First-principles data

Formula & Case & Theory & Remark & Result \\
\hline
bare Co(0001) & reaction HfCpCl3 → HfCl3* + C5H5* (HfCpCl3 = trichloro(cyclopentadienyl)hafnium), 0.84 nm² cell & optB88-vdW//r2SCAN+rVV10 & r2SCAN+rVV10 missed its lab check on barriers; from a constrained structure, not a true saddle & ΔE‡ (from the adsorbed state) 0.71 eV; apparent barrier (transition state vs. separated reactants) -1.00 eV \\
amorphous Si3N4 bearing 4.3 fluorine atoms and 4.3 NH groups per square nanometer & reaction F* + Hf(MeCp)2Me(OMe) → OMe* + Hf(MeCp)2MeF (Hf(MeCp)2Me(OMe) = methoxo(methyl)bis(methylcyclopentadienyl)hafnium), 1.16 nm² cell & rev-vdW-DF2//r2SCAN+rVV10 & r2SCAN+rVV10 missed its lab check on barriers; a higher saddle may lie on the way; its edge-sharing tetrahedra may be unusually reactive; one patch of a glass that a learned potential made; the slab has a lower form & ΔE‡ (from the adsorbed state) 1.08 eV; apparent barrier (transition state vs. separated reactants) 0.17 eV \\
clean c-TaN(100), distorted & reaction Ru(acac)3 → C15H20O6Ru* + H* (by C-H scission, on the surface's metal atoms; Ru(acac)3 = tris(acetylacetonato)ruthenium), 1.54 nm² cell & rev-vdW-DF2//r2SCAN+rVV10 & r2SCAN+rVV10 missed its lab check on barriers; crowded by its periodic images; its electronic state is in doubt; the adsorbed molecule has a nearly broken bond; the ideal slab's distortion is peculiar to this cell & ΔE‡ (from the adsorbed state) 0.76 eV \\
clean (100)-oriented TiN surface & reaction C5H13O2Si* + H2O → C5H14O3Si + H* at a full inhibitor layer of trimethoxy(propyl)silane (bound by Si(nPr)(OMe)3 → SiC5H13O2* + CH3O*; 1.7 per nm²), 1.78 nm² cell & rev-vdW-DF2//r2SCAN+rVV10 & r2SCAN+rVV10 missed its lab check on layers' densities and losses; other bonds change too & ΔE‡ (from the adsorbed state) 1.51 eV; apparent barrier (transition state vs. separated reactants) 0.96 eV; energy of the separated products relative to the separated reactants 1.08 eV \\
bare Ru(10-10) surface & reaction Hf(NMe2)4 → Hf(NMe2)3* + NMe2* (Hf(NMe2)4 = tetrakis(dimethylamido)hafnium) at a full inhibitor layer of (dimethylamino)trimethylsilane (bound by SiMe3(NMe2) → SiC5H14N* + ½ H2; 2.2 per nm²), 0.92 nm² cell & rev-vdW-DF2//r2SCAN+rVV10 & not checked against measurements; an unconfirmed saddle; crowded by its periodic images; its electronic state is in doubt; r2SCAN+rVV10's magnetism here may be an artefact; the inhibitors move aside, over an unknown barrier & ΔE‡ (from the adsorbed state) 2.31 eV \\
half-monolayer Cl adsorbed in the fourfold hollows of Cu(100) (c(2×2) overlayer) & reaction RuO4 → RuO3(Cl)* + O* (insertion of its Ru=O into the surface's bond to Cl, with what it took from the surface in brackets, in which further bonds part too), 1.01 nm² cell & RPBE//r2SCAN+rVV10 & r2SCAN+rVV10 missed its lab check on barriers; a higher saddle may lie on the way; the saddle may be that of another motion & ΔE‡ (from the adsorbed state) 2.72 eV; apparent barrier (transition state vs. separated reactants) 2.93 eV \\
amorphous HfO2 with 6.7 OH/nm² & reaction C6H15Si* + H2O → C6H16OSi + H* at a full inhibitor layer of butyl(dimethylamino)dimethylsilane (bound by SiMe2(nBu)(NMe2) + H* → SiC6H15* + C2H7N; 2.5 per nm²), 1.19 nm² cell & rev-vdW-DF2//r2SCAN+rVV10 & r2SCAN+rVV10 missed its lab check on layers' densities and losses; one patch of a glass that a learned potential made; the saddle may be that of another motion & ΔE‡ (from the adsorbed state) 1.16 eV; apparent barrier (transition state vs. separated reactants) 0.24 eV \\
Si0.5Ge0.5(100) with OH on each dimer's Si and H on its Ge, on alternate sides of the row & reaction O-H* + Ru(tmm)(CO)3 → O-Ru(CO)3(tmm·H)* (Ru(tmm)(CO)3 = tricarbonyl(trimethylenemethane)ruthenium), 1.22 nm² cell & ωB97M-V//r2SCAN+rVV10 & r2SCAN+rVV10 missed its lab check on barriers; a lower path may exist; one random arrangement of the alloy; the saddle covers only part of the step; the saddle may be that of another motion & ΔE‡ (from the adsorbed state) 1.21 eV; apparent barrier (transition state vs. separated reactants) 0.60 eV \\
amorphous InGaZnO4 with 6.9 OH/nm² & reaction O-H* + RuO4 → O-RuO3(OH)*, 1.16 nm² cell & optB88-vdW//r2SCAN+rVV10 & r2SCAN+rVV10 missed its lab check on barriers; its electronic state is in doubt; one patch of a glass that a learned potential made; the slab has a lower form & ΔE‡ (from the adsorbed state) 1.21 eV; apparent barrier (transition state vs. separated reactants) 0.39 eV \\
bare Pt(111) & reaction Hf(MeCp)2Me(OMe) → Hf(MeCp)2(OMe)* + Me* (Hf(MeCp)2Me(OMe) = methoxo(methyl)bis(methylcyclopentadienyl)hafnium), 1.07 nm² cell & r2SCAN+rVV10 & this method missed its lab check on barriers; a higher saddle may lie on the way; an approximate top, which may be no true saddle; its electronic state is in doubt; the saddle may be that of another motion & ΔE‡ (from the adsorbed state) 0.23 eV; apparent barrier (transition state vs. separated reactants) -1.89 eV \\
amorphous Ta2O5 with 4.7 OH per nm² after the reaction O-H* + MoO2(acac)2 → O-MoO2(acac)* + Hacac & reaction MoO2(acac)* + H2 → MoHO2* + Hacac, 1.27 nm² cell & ωB97M-V//r2SCAN+rVV10 & not checked against measurements; one patch of a glass that a learned potential made; the precursor's own reaction is doubtful; the reference surface relaxed to a lower form; the slab has a lower form & ΔE‡ (from the adsorbed state) 1.55 eV; apparent barrier (transition state vs. separated reactants) 1.42 eV; adsorbed-product state energy with respect to the isolated reactants -0.14 eV; energy of the separated products relative to the separated reactants 1.56 eV; desorption energy of the gaseous by-product 1.70 eV \\
amorphous SiO2 with 4.1 OH/nm² & reaction C6H15Si* + H2 → C6H16Si + H* at a full inhibitor layer of butyl(dimethylamino)dimethylsilane (bound by SiMe2(nBu)(NMe2) + H* → SiC6H15* + C2H7N; 2.1 per nm²), 1.45 nm² cell & HSE06-D3(BJ)//r2SCAN+rVV10 & r2SCAN+rVV10 missed its lab check on layers' densities and losses; one patch of a glass that a learned potential made; the slab has a lower form & ΔE‡ (from the adsorbed state) 2.53 eV; apparent barrier (transition state vs. separated reactants) 2.49 eV; adsorbed-product state energy with respect to the isolated reactants 1.06 eV; energy of the separated products relative to the separated reactants 1.72 eV; desorption energy of the gaseous by-product 0.66 eV \\
Cu2O(100) with 5.6 bridging OH per nm² (a model of copper's native oxide), carrying the product of O-H* + MoO2(acac)2 → O-MoO2(acac)* + Hacac & reaction MoO2(acac)* + H2 → MoHO(OH)(acac)*, 1.43 nm² cell & r2SCAN+rVV10 & not checked against measurements; the precursor's own reaction is doubtful & ΔE‡ (from the adsorbed state) 1.29 eV; apparent barrier (transition state vs. separated reactants) 1.17 eV; adsorbed-product state energy with respect to the isolated reactants 0.25 eV \\
Si(100)-(2×1), with one NH2 and one H on each dimer, and every NH2 on the same side of the row & reaction Si-H* + MoCl5 → Si-Cl* + MoHCl4, 1.18 nm² cell & rev-vdW-DF2//r2SCAN+rVV10 & r2SCAN+rVV10 missed its lab check on barriers; includes a rearrangement of the surface; the adsorbed molecule has a nearly broken bond & ΔE‡ (from the adsorbed state) 1.22 eV \\
wurtzite CoO(0001) with 5.7 bridging OH per nm² (a model of cobalt's native oxide), carrying the product of O-H* + Mo(NMe2)4 → O-Mo(NMe2)3* + HNMe2 & reaction Mo(NMe2)3* + H2 → MoH(NMe2)2* + HNMe2, 1.40 nm² cell & HSE06-D3(BJ)//r2SCAN+rVV10 & not checked against measurements; a higher saddle may lie on the way; the precursor's own reaction is doubtful; the reference surface relaxed to a lower form & ΔE‡ (from the adsorbed state) 0.74 eV; apparent barrier (transition state vs. separated reactants) 0.61 eV \\
W(110), with half a layer of O in threefold hollows (2×1) & reaction C4H9S* → C4H8 + S* + H* at a full inhibitor layer of butanethiol (bound by BuSH → C4H9S* + ½ H2; 5.3 per nm²), 1.70 nm² cell & RPBE//r2SCAN+rVV10 & r2SCAN+rVV10 missed its lab check on layers' densities and losses; a higher saddle may lie on the way & energy barrier to reaction 2.04 eV \\
disordered RuO2 layer on Ru(0001), with 3.8 OH per nm² (a model of ruthenium's native oxide) & reaction Ru(EtCp)2 → Ru(EtCp)* + EtCp* (Ru(EtCp)2 = bis(ethylcyclopentadienyl)ruthenium), 1.57 nm² cell & r2SCAN+rVV10 & this method missed its lab check on barriers; a lower path may exist; one patch of a glass that a learned potential made; the saddle covers only part of the step & ΔE‡ (from the adsorbed state) 1.52 eV; apparent barrier (transition state vs. separated reactants) 0.23 eV \\
hydroxylated monoclinic ZrO2(-111), with 4.5 bridging OH per nm², carrying the product of O-H* + Mo(MeCp)(CO)2(NO) → O-Mo(CO)2(NO)* + MeCpH & reaction Mo(CO)2(NO)* + H2 → MoH(CO)2(NO)* + H* (with that H on an atom that held the fragment), 1.33 nm² cell & HSE06-D3(BJ)//r2SCAN+rVV10 & not checked against measurements; the reference surface relaxed to a lower form & ΔE‡ (from the adsorbed state) 0.42 eV; apparent barrier (transition state vs. separated reactants) 0.32 eV; adsorbed-product state energy with respect to the isolated reactants -1.13 eV \\
bare Mo(110) surface & reaction [C6H6N]* + MoF6 → F* + [C6H6N]MoF5* at a full inhibitor layer of aniline (bound by aniline → C6H6N* + ½ H2; 2.6 per nm²), 1.54 nm² cell & optB88-vdW//r2SCAN+rVV10 & not checked against measurements; the adsorbed precursor is ionized, so this holds only at about one per cell & ΔE‡ (from the adsorbed state) 0.80 eV \\
amorphous Al2O3 with 7.2 OH/nm² & reaction C5H7O2* + H2O → Hacac + OH* at a full inhibitor layer of acetylacetone (enol) (bound by Hacac + OH* → C5H7O2* + H2O; 3.6 per nm²), 1.11 nm² cell & ωB97M-V//r2SCAN+rVV10 & r2SCAN+rVV10 missed its lab check on layers' densities and losses; one patch of a glass that a learned potential made; the slab has a lower form; the top comes before the co-reactant splits & ΔE‡ (from the adsorbed state) 1.28 eV; apparent barrier (transition state vs. separated reactants) 0.46 eV \\